{"formula": "FeCo2Ni5", "sg": "#55", "xc": "DFT-r2SCAN", "magnetisation [T]": 1.36, "spin polarisation at Fermi level [%]": -68}
{"formula": "CaNi2Sn2", "sg": "C2/m", "xc": "DFT-r2SCAN", "interband ε2 (0.5 eV)": 63, "interband ε2 (0.75 eV)": 43, "interband ε2 (1 eV)": 30, "interband ε2 (1.25 eV)": 21, "interband ε2 (1.5 eV)": 15, "interband ε2 (2 eV)": 8.4}
{"formula": "TlSbP2S6", "sg": "P21", "xc": "r²SCAN+rVV10", "distance to the next valence band [eV]": 0.00}
{"formula": "Sc5Ga", "sg": "#65", "xc": "DFT-r2SCAN", "shear modulus [GPa]": 41.1, "Young's modulus [GPa]": 101, "Poisson ratio": 0.23, "density [g/cm³]": 3.62, "hydrostatic bulk modulus [GPa]": 62.7, "universal anisotropy index": 0.62}
{"formula": "Ca2IrCu", "sg": "#123", "xc": "DFT-r2SCAN", "plasma frequency [eV]": 4.43, "rms Fermi velocity [×10⁵ m/s]": 7.48, "resistivity times mean free path [×10⁻¹⁶ Ω m²]": 19.8, "lowest plasma frequency [eV]": 4.36, "highest plasma frequency [eV]": 4.46, "resistivity times mean free path along best axis [×10⁻¹⁶ Ω m²]": 19.2}
{"formula": "Co6GeB2", "sg": "#71", "xc": "DFT-r2SCAN", "magnetic moment [μB/atom]": 0.81}
{"formula": "NbV5Fe6", "sg": "#65", "xc": "DFT-r2SCAN", "volume [Å³/atom]": 13.1}
{"formula": "TlMnPuBr6", "sg": "#163", "xc": "r²SCAN+U+rVV10", "calculated band gap [eV]": 1.10}
{"formula": "Li3Pa2US6", "sg": "C2/m", "xc": "DFT-r2SCAN", "sizes of spin moments (with spin-orbit coupling, Pa) [μB]": 1.09, "sizes of spin moments (with spin-orbit coupling, U) [μB]": 2.32}
{"formula": "Gd3InN", "sg": "#221", "xc": "DFT-r2SCAN", "permittivity at 633 nm (ε1)": 11, "permittivity at 633 nm (ε2)": 21}
{"formula": "Rb2CdPuSe4", "sg": "#10", "xc": "r²SCAN+rVV10", "magnetic moment [μB/atom]": 0.00}
{"formula": "NiCu", "sg": "Cmmm", "xc": "DFT-r2SCAN", "plasma frequency [eV]": 5.68, "rms Fermi velocity [×10⁵ m/s]": 4.80, "resistivity times mean free path [×10⁻¹⁶ Ω m²]": 7.75, "lowest plasma frequency [eV]": 5.22, "highest plasma frequency [eV]": 5.92, "resistivity times mean free path along best axis [×10⁻¹⁶ Ω m²]": 6.66}
{"formula": "NiCo2Se6", "sg": "#12", "xc": "r²SCAN+rVV10", "colour CIELAB (L*)": 76, "colour CIELAB (a*)": -2, "colour CIELAB (b*)": -1, "colour CIELAB (C*)": 2}
{"formula": "W2Fe5AlB2", "sg": "#127", "xc": "DFT-r2SCAN", "volume [Å³/atom]": 10.4}
{"formula": "KCoPO4·H2O", "sg": "Pc", "xc": "r²SCAN+U", "Neel temperature [K]": 4.1, "mean field temperature [K]": 10, "Curie Weiss temperature [K]": -9.3, "magnon bandwidth [meV]": 1.9, "fastest magnon speed [km/s]": 1.2}
{"formula": "CuInIBr3", "sg": "P1", "xc": "r²SCAN+rVV10", "nearest neighbours (Cu–Br) [Å]": 2.44, "nearest neighbours (In–Br) [Å]": 2.55, "nearest neighbours (Cu–I) [Å]": 2.56}